First-principles data

PET-OMat-S (machine-learned potential) predicts that Re3Si4 (I4/mmm) has a lowest optical phonon at the zone centre (negative if imaginary) of 53.41 cm⁻¹.
Measurements on Fe (fcc, Fm-3m) at ambient pressure find a = 3.59 Å (metastable fcc phase). Measurements on Fe (α, bcc, Im-3m) at ambient pressure find a density of 7.87 g/cm³ (298 K). r²SCAN predicts that iron (Fm-3m) (P = 2.5 GPa) (remark: doubtful) has a lattice constant a of 3.403 Å, a density of 9.410 g/cm³, a mean distance to the nearest neighbour of 2.406 Å, a shortest distance from Fe to its first shell of neighbours of 2.406 Å, a longest distance from Fe to its first shell of neighbours of 2.406 Å and a change in volume of -0.778 %.
LDA predicts that LiSrP (P-6m2) (-1.2% (11-20) biaxial strain) has a volume of 21 Å³/atom.
MACE-MPA-0 (machine-learned potential) predicts that CaNiSn2Ge (I4mm) has a shear modulus (Hill average) of 18.54 GPa, a Young's modulus (Hill average) of 50.36 GPa, an elastic constant C11 of 86.51 GPa, an elastic constant C12 of 39.35 GPa, an elastic constant C13 of 48.19 GPa and an elastic constant C33 of 89.13 GPa.
GGA-PBEsol gives Ti4GeSi (I422) a resistivity times mean free path, ρλ (in the basal plane) of 24.65 10⁻¹⁶ Ω m², a resistivity times mean free path, ρλ (along c) of 12.23 10⁻¹⁶ Ω m², a Poisson's ratio (Hill average) of 0.214, a longitudinal speed of sound in a polycrystal of 7.317 km/s, a transverse speed of sound in a polycrystal of 4.415 km/s and an elastic Debye temperature of 583.4 K.
HSE06 predicts that ordered Hf0.5Ti0.5SiO4 (I-4m2) has a computed band gap of 4.3 eV.
GGA-PBEsol gives MnNiSi4 (P4/mmm) an elastic constant C33 of 376.4 GPa, an elastic constant C44 of 103.4 GPa, a Poisson's ratio (Hill average) of 0.281, a longitudinal speed of sound in a polycrystal of 7.692 km/s, a transverse speed of sound in a polycrystal of 4.245 km/s and an elastic Debye temperature of 603.4 K.
GGA-PBEsol gives ordered Si0.5Ge0.5Se2O6 (P-1) a mean electronic relative permittivity of 3.626 and a long-wavelength refractive index (mean over directions) of 1.904.
SG4 predicts that ordered Ga0.4Al0.6Sb (R3m) has a volume of 29 Å³/atom.
r2SCAN+D3(BJ)-ATM predicts that ordered MgCdSnSe2.5S0.5 (Cm) has a volume of 23 Å³/atom.
r²SCAN gives barium thiosilicate (P2_1/m) a volume of 27 Å³/atom.
r²SCAN predicts that KCdSbBr3Cl3 (P1) has a mean electron effective mass of 0.99 m_e.
r2SCAN+SOC predicts that ordered InSnI0.5Br2.5 (Cm) has a volume of 37 Å³/atom.
r²SCAN predicts that BaScAgS2Se (Cmcm) has a longest distance from Se to its first shell of neighbours of 2.794 Å.
MS2 gives FeIr2Al3 (P4/mmm) a computed band gap of 0.0 eV.
MACE-MPA-0+D3(BJ) (machine-learned potential) predicts that ZnIn2GeN4 (I-42m) has a formation energy of -0.2 eV/atom.
WC predicts that zircon-type lanthanum vanadate (remark: doubtful: it includes the strain energy of another functional's geometry) has a formation energy of -3.0 eV/atom.
HSE06 gives Ir4SbAs3Te4 (Cm) a formation energy of -0.6 eV/atom.
SevenNet-0 (machine-learned potential) gives CdMg5S4Te2 (P3m1) a volume of 27 Å³/atom.
r²SCAN predicts that NbFeSb (F-43m) (-1% biaxial strain in the (001) plane) has an energy relative to the unstrained cell of 4.485 meV/atom and a mean in-plane stress, positive in tension of -4.004 GPa.
TPSS gives Nb3VZn2C2 (P3m1) a volume of 14 Å³/atom.
r2SCAN0 gives RbLiWO4 (I-4) (uniaxially strained by -2.4% along [001]) a volume of 18 Å³/atom.
r2SCAN+D3(BJ) gives AlSiS (R-3m) ((0001)-plane biaxial strain: +1.5%, cell clamped out of plane) an energy relative to the unstrained cell of 5.017 meV/atom and a mean in-plane stress, positive in tension of 2.491 GPa.
AM05 predicts that Sr2HFCl2 (P-4m2) has a computed band gap of 4.2 eV.
In experiments on GaP0.2As0.8 (alloy, F-43m), the band gap is 1.65 eV (300 K, direct, electroreflectance). HSE06 gives ordered GaP0.2As0.8 (I-4) a computed smallest direct gap of 1.638 eV.
In experiments on unstrained Zn2GeO4 (R-3), the band gap is 4.9 eV (300 K). DD-r2SCANH gives zinc germanate (I-42m) (in the Zn2SiO4 lattice) a computed band gap of 5.6 eV.
r2SCAN+SOC predicts that CaPdF6 (Fm-3m) (remark: doubtful) has a mean electron effective mass of 1.76 m_e.
SOGGA gives MgHg2Te3 (I-4m2) a volume of 34 Å³/atom.
HSE06 predicts that Mg2Pt6B (Fm-3m) has a formation energy of -0.8 eV/atom.
GGA-PBEsol predicts that Sr4ZnIn (P4/mmm) (uniaxially strained by -1.2% along [001]) has a density of states within about 0.2 eV of the Fermi level of 0.734 states/eV per atom, an energy relative to the unstrained cell of 0.376 meV/atom and a uniaxial stress, positive in tension of -0.306 GPa.
r2SCAN+D3(BJ) predicts that ordered HgTeSe1.5S0.5 (Cm) (+0.75% (001) biaxial strain) has an energy relative to the unstrained cell of 0.977 meV/atom and a mean in-plane stress, positive in tension of 0.765 GPa.
r2SCAN+SOC gives La2Ag3Zn (Cm) a volume of 24 Å³/atom.